* LaB<sub>2</sub>O<sub>4</sub>Cl(0 1 1) surface in P-1, terminated by O over BO, from the bulk band edges: HSE ionization potential (IP) 8.02 eV
* AgCuIn<sub>2</sub>Te<sub>2</sub>Se<sub>2</sub>(2 0 -1) surface in C2, terminated by CuInTe<sub>2</sub> over Se, from the bulk band edges: HSE ionization potential (IP) 5.49 eV
* Sr<sub>4</sub>AlRuO<sub>8</sub>(1 0 1) surface in Cmmm, terminated by Sr<sub>4</sub>AlRuO<sub>8</sub> over Sr<sub>4</sub>AlRuO<sub>8</sub>, from the bulk band edges: r²SCAN ionization potential (IP) 4.32 eV
* K<sub>2</sub>Zn<sub>2</sub>Si<sub>8</sub>O<sub>19</sub>(0 0 1) surface in C2, terminated by half a layer of O over O and SiO, from the bulk band edges: r²SCAN ionization potential (IP) 7.47 eV
* chalcopyrite MgSiAs2 in I-42d, (101) surface, ending in half a plane of As over Mg, from the bulk band edges: r²SCAN ionization potential (IP) 4.83 eV
* AlPO4·2H2O in P21/c, (010) surface, ending in H over O and OH, from the bulk band edges: r²SCAN ionization potential (IP) 7.84 eV
* Ag<sub>3</sub>FeF<sub>8</sub>(1 0 0) surface in P1, terminated by 4 F over Ag<sub>2</sub>Fe, from the bulk band edges: r²SCAN ionization potential (IP) 8.35 eV
* Ba<sub>2</sub>MnO<sub>3</sub>(0 0 1) surface in C2/c, terminated by O over Ba, from the bulk band edges: r2SCAN+U ionization potential (IP) 3.57 eV
* Sr2PO3N in Pnma, (001) surface, ending in Sr over 2 O, from the bulk band edges: HSE ionization potential (IP) 3.94 eV
* MgHg2Cd2Se5 in I-4m2, (100) surface, ending in MgHg2Cd2Se5 over MgHg2Cd2Se5, from the bulk band edges: r2SCAN+rVV10 ionization potential (IP) 5.76 eV
* stannite-type CZTS(0 0 1) surface, terminated by half a layer of Cu over 2 S, from the bulk band edges: r²SCAN ionization potential (IP) 4.85 eV; vs experimental value: Cu2ZnSnS4 (I-4): ionisation energy 5.28 eV (single crystal, XPS)
* syngenite K<sub>2</sub>Ca(SO<sub>4</sub>)<sub>2</sub>·H<sub>2</sub>O(0 1 1) surface, terminated by H (out of H2O) over O, OH (out of H2O) and O, from the bulk band edges: HSE ionization potential (IP) 7.31 eV
* Sr2AgAuO4 in C2/m, (010) surface, ending in O over 2 Sr, from the bulk band edges: r²SCAN ionization potential (IP) 3.64 eV
* La<sub>2</sub>HfSe<sub>5</sub>(1 0 0) surface in Pnma, terminated by Se over Se and 2 La, from the bulk band edges: r²SCAN ionization potential (IP) 4.47 eV
* β-lithium hexafluorotitanate(III), (0 1 0) surface, terminated by 3 Li over Li<sub>6</sub>F<sub>12</sub>, from the bulk band edges: HSE ionization potential (IP) 5.19 eV
* Sr<sub>2</sub>SnSbAs(1 0 -1) surface in P2<sub>1</sub>/m, terminated by Sn over Sb, from the bulk band edges: HSE ionization potential (IP) 3.80 eV